Computed values

| formula | case | functional | remark | result |
|---|---|---|---|---|
| amorphous InGaZnO4 of low density (4.75 g/cm³) | O atom (bonded to 1 In and 2 Ga; 2.92 Å from the defect) at an O vacancy (charge 0; the missing O was bonded to 3 In; nearest metals In at 1.8 Å, In at 1.9 Å, In at 2.3 Å, Ga at 3.2 Å and Zn at 3.6 Å) | LAK on r²SCAN geometries | such values missed their lab check; a learned potential made the glass | ¹⁷O quadrupole coupling C_Q (eQV_zz/h) 5.66 MHz |
| a-SiO2 (4.1 OH/nm²) | reaction O-H* + HfCp(NMe2)3 → O-Hf(C5H5)(NMe2)2* + HNMe2 (HfCp(NMe2)3 = (cyclopentadienyl)tris(dimethylamido)hafnium) at a full inhibitor layer of 1,2,4-triazole (bound by triazole + OH* → C2H2N3* + H2O; 3.4 per nm²), 1.45 nm² periodic slab, gas held at 10 Pa | transition-state theory on rev-vdW-DF2//r²SCAN+rVV10 | not checked against measurements; from a constrained structure, not a true saddle; one patch of a glass that a learned potential made; the slab has a lower form; with estimated vibrations | lg(k/s⁻¹) for the reaction starting from the adsorbed state, 250 °C -6.8 |